Computed values

AlB7P8 (Imm2), at 0.5 GPa by r2SCAN+rVV10 -> calculated band gap E$_g$ 0.00 eV
hafnium silicate (HfSiO$_4$) (P$\bar{4}$2$_1$m), 5 GPa by WC -> calculated band gap E$_g$ 3.07 eV [experiment: HfSiO4 (amorphous) at ambient pressure: band gap = 6.0 eV]
ScNbInC (P6$_3$mc) by DFT (PBE) -> ΔH$_f$ -0.59 eV atom⁻¹
Zr3SnO8 (I-42m) by HSE06@PBE -> calculated direct band gap 5.395 eV
scandium tantalate (ScTaO$_4$) (P$\bar{4}$m2) by GW (G0W0 from PBE) -> calculated direct band gap 4.110 eV
PdAg$_3$Au$_2$Sn$_2$ (Pm) by DFT (PBE) -> mean density of states in a window of roughly ±0.2 eV centred on E$_F$ 0.300 states/eV per atom
Sc$_5$AlN$_6$ (P$\bar{6}$m2) by WC -> electron effective mass m* 0.42 mₑ
PtSi$_5$C$_5$Sn (P3m1) by TPSS (remark: doubtful: it includes the strain energy of another functional's geometry) -> ΔH$_f$ -0.04 eV atom⁻¹